First-principles data

Mn$_{3}$Al$_{5}$ (space group P4/mmm, no. 123) was studied in Meep, on r2SCAN, where its wire-grid extinction ratio at 193 nm equals 15.1 dB and its wire-grid transmittance at 193 nm equals 31 %.

Dy$_{6}$TlSi$_{2}$ (space group P$\bar{6}$2m, no. 189) was studied in Meep, on r2SCAN, where its wire-grid extinction ratio at 193 nm equals 17.1 dB and its wire-grid transmittance at 193 nm equals 27 %.

GeSiTe$_{3}$ (space group P$\bar{3}$1m, no. 162) was studied in Meep, on r2SCAN, where its wire-grid extinction ratio at 193 nm equals 15.6 dB and its wire-grid transmittance at 193 nm equals 31 %.

AcMn$_{2}$O$_{6}$ (space group P$\bar{3}$1m, no. 162) was studied in Meep, on r2SCAN, where its wire-grid extinction ratio at 193 nm equals 11.0 dB and its wire-grid transmittance at 193 nm equals 24 %.

FeV$_{2}$O$_{6}$ (space group C2/m, no. 12) was studied in Meep, on r2SCAN+U with the gap of HSE06, where its wire-grid extinction ratio at 193 nm equals 40.1 dB and its wire-grid transmittance at 193 nm equals 27 %.

Mn$_{2}$VO$_{5}$ (space group C2/c, no. 15) was studied in Meep, on r2SCAN with the gap of HSE06, where its wire-grid extinction ratio at 193 nm equals 31.5 dB and its wire-grid transmittance at 193 nm equals 29 %.

Within Meep, on r2SCAN+rVV10, Ni$_{5}$Se$_{8}$ (space group F$\bar{4}$3m, no. 216) is found to have a wire-grid extinction ratio at 193 nm of 21.7 dB and a wire-grid transmittance at 193 nm of 29 %.

BaSr2O (space group Fd-3m) was studied in Meep, on r2SCAN, where its wire-grid extinction ratio at 193 nm equals -0.2 dB and its wire-grid transmittance at 193 nm equals 20 %.

Within Meep, on r2SCAN, Sb$_{4}$Te$_{3}$ (space group R$\bar{3}$m, no. 166) (gap: HSE06, wavelength: 193, period: 100, width: 30, height: 150) is found to have a wire-grid extinction ratio at 193 nm of 14.6 dB and a wire-grid transmittance at 193 nm of 25 %.

Within Meep, on PBEsol, fluorite-type CoSi$_{2}$ (gap: HSE06, wavelength: 193, period: 100, width: 30, height: 150) is found to have a wire-grid extinction ratio at 193 nm of 25.4 dB and a wire-grid transmittance at 193 nm of 43 %.

Within Meep, on r2SCAN+rVV10, Al5Se8 (space group F-43m) is found to have a wire-grid extinction ratio at 193 nm of 28.0 dB and a wire-grid transmittance at 193 nm of 30 %.

La6CoPb2 (space group Fm-3m) was studied in Meep, on r2SCAN, where its wire-grid extinction ratio at 193 nm equals 6.1 dB and its wire-grid transmittance at 193 nm equals 27 %.

Sc$_{2}$O (space group I4$_{1}$/amd, no. 141) was studied in Meep, on r2SCAN, where its wire-grid extinction ratio at 193 nm equals 8.0 dB and its wire-grid transmittance at 193 nm equals 21 %.

Within Meep, on r2SCAN, α-Zr is found to have a wire-grid extinction ratio at 193 nm of 8.5 dB and a wire-grid transmittance at 193 nm of 27 %.

Within Meep, on r2SCAN+U, alpha-Cu3V2O8 (space group P-1) (gap: own, wavelength: 193, period: 100, width: 30, height: 150) is found to have a wire-grid extinction ratio at 193 nm of 30.4 dB and a wire-grid transmittance at 193 nm of 28 %.

Ba2Cd2Bi3 (space group C2/m) was studied in Meep, on r2SCAN+rVV10, where its wire-grid extinction ratio at 193 nm equals 8.4 dB and its wire-grid transmittance at 193 nm equals 24 %.

μ-Nb$_{7}$Fe$_{6}$ was studied in Meep, on r2SCAN, where its wire-grid extinction ratio at 193 nm equals 15.4 dB and its wire-grid transmittance at 193 nm equals 33 %.

Ac$_{6}$OsO$_{12}$ (space group R$\bar{3}$, no. 148) was studied in Meep, on r2SCAN with the gap of HSE06, where its wire-grid extinction ratio at 193 nm equals 7.7 dB and its wire-grid transmittance at 193 nm equals 61 %.

Hf$_{3}$SiO$_{8}$ (space group I$\bar{4}$2m, no. 121) was studied in Meep, on r2SCAN with the gap of HSE06, where its wire-grid extinction ratio at 193 nm equals 0.6 dB and its wire-grid transmittance at 193 nm equals 93 %.

Within Meep, on r2SCAN with the gap of HSE06, GdHIF (space group R$\bar{3}$m, no. 166) is found to have a wire-grid extinction ratio at 193 nm of 22.8 dB and a wire-grid transmittance at 193 nm of 17 %.

Within Meep, on r2SCAN+U with the gap of HSE06, Ba$_{3}$MnSb$_{2}$O$_{9}$ (space group C2/c, no. 15) is found to have a wire-grid extinction ratio at 193 nm of 10.4 dB and a wire-grid transmittance at 193 nm of 53 %.

Within Meep, on r2SCAN, LaIrIn$_{2}$ (space group Cmcm, no. 63) is found to have a wire-grid extinction ratio at 193 nm of 16.8 dB and a wire-grid transmittance at 193 nm of 28 %.

Y$_{6}$As$_{5}$ (space group C2/m, no. 12) was studied in Meep, on r2SCAN, where its wire-grid extinction ratio at 193 nm equals 21.5 dB and its wire-grid transmittance at 193 nm equals 29 %.

Pr3Rh2Sn7 (space group Cmmm) was studied in Meep, on r2SCAN, where its wire-grid extinction ratio at 193 nm equals 15.3 dB and its wire-grid transmittance at 193 nm equals 30 %.